Computed values

1. niobium (Im3̄m, no. 229), stretched along [100], otherwise unconstrained: RPBE (remark: past the first instability in r2SCAN) tensile Cauchy stress σ at a strain of 5% 6.86 GPa
2. zinc sulphide (F4̄3m, no. 216), stretched along [100], otherwise unconstrained: DFT (PBEsol) tensile Cauchy stress σ at a strain of 1% 0.59 GPa, tensile Cauchy stress σ at a strain of 2.5% 1.54 GPa, tensile Cauchy stress σ at a strain of 5% 3.24 GPa, tensile Cauchy stress σ at a strain of 7.5% 5.07 GPa, tensile Cauchy stress σ at a strain of 10% 7.00 GPa, tensile Cauchy stress σ at a strain of 12.5% 9.03 GPa
3. NiSi2 (Fm-3m), fluorite-type structure, in tension along [100], other stresses relaxed: DFT (r2SCAN) tensile Cauchy stress σ at a strain of 30% 23.3 GPa, tensile Cauchy stress σ at a strain of 32.5% 24.3 GPa, tensile Cauchy stress σ at a strain of 35% 25.5 GPa, tensile Cauchy stress σ at a strain of 37.5% 26.6 GPa
4. niobium nitride (Fm3̄m, no. 225), uniaxial tension along [111] superimposed on a constant hydrostatic tensile stress of 2 GPa, other stress components relaxed, stress and strain relative to the hydrostatic state: RPBE (remark: in r2SCAN the structure is unstable, or nearly so, even before it's strained) tensile Cauchy stress σ at a strain of 1% 1.72 GPa, tensile Cauchy stress σ at a strain of 2.5% 4.51 GPa, tensile Cauchy stress σ at a strain of 5% 9.50 GPa, tensile Cauchy stress σ at a strain of 7.5% 13.7 GPa, tensile Cauchy stress σ at a strain of 10% 17.1 GPa, tensile Cauchy stress σ at a strain of 12.5% 19.2 GPa
5. ZrC (Fm-3m), in tension along [100], other stresses relaxed: DFT (r2SCAN) (remark: past the first instability in r2SCAN) tensile Cauchy stress σ at a strain of 25% 30.1 GPa, tensile Cauchy stress σ at a strain of 27.5% 29.4 GPa
6. magnesium fluoride (P4₂/mnm, no. 136), rutile-type, [001] uniaxial tension, all other stress components relaxed: DFT (r2SCAN) tensile Cauchy stress σ at a strain of 15% 18.7 GPa, tensile Cauchy stress σ at a strain of 17.5% 20.4 GPa
7. Al3Sc (Pm-3m), L12 structure, in tension along [221], other stresses relaxed: DFT (PBEsol) tensile Cauchy stress σ at a strain of 15% 11.5 GPa, tensile Cauchy stress σ at a strain of 17.5% 11.8 GPa, tensile Cauchy stress σ at a strain of 18.1% 11.7 GPa, tensile Cauchy stress σ at a strain of 18.8% 11.6 GPa, tensile Cauchy stress σ at a strain of 19.4% 11.6 GPa, tensile Cauchy stress σ at a strain of 20% 7.53 GPa
8. cadmium sulphide (P6₃mc, no. 186), WZ, [101̄0] tension, other σij = 0: DFT (PBEsol) tensile Cauchy stress σ at a strain of 1% 0.50 GPa, tensile Cauchy stress σ at a strain of 2.5% 1.29 GPa, tensile Cauchy stress σ at a strain of 5% 2.67 GPa, tensile Cauchy stress σ at a strain of 7.5% 4.05 GPa, tensile Cauchy stress σ at a strain of 10% 5.46 GPa, tensile Cauchy stress σ at a strain of 12.5% 6.80 GPa
9. hafnium nitride (Fm3̄m, no. 225), stretched along [110], otherwise unconstrained: DFT (r2SCAN) tensile Cauchy stress σ at a strain of 1% 3.83 GPa, tensile Cauchy stress σ at a strain of 2.5% 9.17 GPa, tensile Cauchy stress σ at a strain of 5% 17.2 GPa, tensile Cauchy stress σ at a strain of 7.5% 24.3 GPa, tensile Cauchy stress σ at a strain of 10% 30.5 GPa, tensile Cauchy stress σ at a strain of 12.5% 35.6 GPa
10. indium arsenide (F4̄3m, no. 216), uniaxial tension along [111] superimposed on a constant hydrostatic tensile stress of 2 GPa, other stress components relaxed, stress and strain relative to the hydrostatic state: DFT (PBEsol) tensile Cauchy stress σ at a strain of 15% 7.89 GPa, tensile Cauchy stress σ at a strain of 16.2% 7.75 GPa, tensile Cauchy stress σ at a strain of 17.5% 7.42 GPa
11. copper (Fm3̄m, no. 225), ordered Cr-for-Cu substitution (1 per 16 Cu sites), neutral Cu₁₅Cr cell of space group Im-3m, uniaxial tension along [110], other stress components relaxed: RPBE tensile Cauchy stress σ at a strain of 1% 1.12 GPa, tensile Cauchy stress σ at a strain of 2.5% 2.52 GPa, tensile Cauchy stress σ at a strain of 5% 3.90 GPa, tensile Cauchy stress σ at a strain of 6.2% 4.18 GPa, tensile Cauchy stress σ at a strain of 7.5% 4.29 GPa, tensile Cauchy stress σ at a strain of 8.8% 4.18 GPa
12. titanium aluminide (P4/mmm, no. 123), L1₀ structure, [110] tensile loading, all other stress components relaxed: RPBE (remark: past the first instability in r2SCAN) tensile Cauchy stress σ at a strain of 16.2% 9.11 GPa, tensile Cauchy stress σ at a strain of 17.5% 8.12 GPa